{"compound": "manganese(III) oxychloride (MnOCl)", "space_group": "P2_1/m", "method": "r2SCAN+U+rVV10 shifted to the HSE06 gap", "principal index of refraction at λ = 589 nm with vibration direction 33° from c": 1.94, "refractive index at 589 nm in a direction 40° from the a axis": 2.41, "refractive index n along [010] at λ = 589 nm": 2.44}
{"compound": "RbHgPdF6", "space_group": "C2", "method": "r2SCAN shifted to the HSE06 gap", "principal index of refraction at λ = 589 nm with vibration direction 18° from c": 1.54, "refractive index at 589 nm in a direction 20° from the a axis": 1.62, "refractive index n along [010] at λ = 589 nm": 1.63}
{"compound": "ReC2O2I2", "space_group": "R-3", "method": "r2SCAN+rVV10 shifted to the HSE06 gap", "ordinary-ray index of refraction at a wavelength of 589 nm": 2.49, "n (E ∥ c, λ = 589 nm)": 3.33}
{"compound": "LaAl2CmO6", "space_group": "Imm2", "method": "r2SCAN shifted to the HSE06 gap", "n_a(589 nm)": 2.07, "refractive index n along [010] at λ = 589 nm": 2.05, "n (E ∥ c, λ = 589 nm)": 2.08}
{"compound": "LaTaPt2Sn2", "space_group": "Pmn2_1", "method": "r2SCAN shifted to the HSE06 gap", "n_a(589 nm)": 5.42, "refractive index n along [010] at λ = 589 nm": 5.81, "n (E ∥ c, λ = 589 nm)": 5.27}
{"compound": "CuMgO2", "space_group": "Cmme", "method": "r2SCAN shifted to the HSE06 gap", "n_a(589 nm)": 2.61, "refractive index n along [010] at λ = 589 nm": 3.03, "n (E ∥ c, λ = 589 nm)": 2.47}
{"compound": "CeInSn2Br8", "space_group": "P2/m", "method": "r2SCAN+U shifted to the HSE06 gap", "refractive index at 589 nm in a direction 39° from the a axis": 2.09, "principal index of refraction at λ = 589 nm with vibration direction 41° from c": 2.12, "refractive index n along [010] at λ = 589 nm": 2.12}
{"compound": "CuFe2H2As2O10", "space_group": "P-1", "method": "r2SCAN+U shifted to the HSE06 gap", "refractive index at 589 nm in a direction 18° from the a axis": 1.89, "principal refractive index at 589 nm (8° from b)": 1.97, "principal index of refraction at λ = 589 nm with vibration direction 42° from c": 2.02}
{"compound": "C10H10Cl4OTi2", "space_group": "P2_1/c", "method": "r2SCAN+rVV10 shifted to the HSE06 gap", "refractive index at 589 nm in a direction 50° from the a axis": 1.91, "principal index of refraction at λ = 589 nm with vibration direction 14° from c": 1.93, "refractive index n along [010] at λ = 589 nm": 1.94}
{"compound": "CeMoO4Cl", "space_group": "P2_1/c", "method": "r2SCAN+U shifted to the HSE06 gap", "principal index of refraction at λ = 589 nm with vibration direction 31° from c": 2.08, "refractive index n along [010] at λ = 589 nm": 2.14, "refractive index at 589 nm in a direction 31° from the a axis": 2.16}
{"compound": "YCuMg14O16", "space_group": "P4/mmm", "method": "r2SCAN shifted to the HSE06 gap", "ordinary-ray index of refraction at a wavelength of 589 nm": 1.75, "n (E ∥ c, λ = 589 nm)": 1.77}
{"compound": "RbAtBr2", "space_group": "R-3m", "method": "r2SCAN shifted to the HSE06 gap + spin-orbit coupling", "ordinary-ray index of refraction at a wavelength of 589 nm": 1.56, "n (E ∥ c, λ = 589 nm)": 2.21}
{"compound": "C12H16Br2CuN4O4", "space_group": "P2_1/c", "method": "r2SCAN+rVV10 shifted to the HSE06 gap", "principal index of refraction at λ = 589 nm with vibration direction 14° from c": 1.53, "refractive index n along [010] at λ = 589 nm": 1.80, "refractive index at 589 nm in a direction 35° from the a axis": 1.81}
{"compound": "BaCuPd2F8", "space_group": "P-1", "method": "r2SCAN shifted to the HSE06 gap", "principal index of refraction at λ = 589 nm with vibration direction 37° from c": 1.67, "principal refractive index at 589 nm (38° from b)": 1.82, "refractive index at 589 nm in a direction 51° from the a axis": 1.88}
{"compound": "Rb3PmHo2Se6", "space_group": "C2/m", "method": "r2SCAN+rVV10 shifted to the HSE06 gap", "refractive index at 589 nm normal to the ab plane": 2.31, "refractive index n along [010] at λ = 589 nm": 2.46, "n_a(589 nm)": 2.46}
{"compound": "nickel metavanadate (NiV2O6)", "space_group": "Amm2", "method": "r2SCAN+U shifted to the HSE06 gap", "n_a(589 nm)": 2.15, "refractive index n along [010] at λ = 589 nm": 2.03, "n (E ∥ c, λ = 589 nm)": 2.17}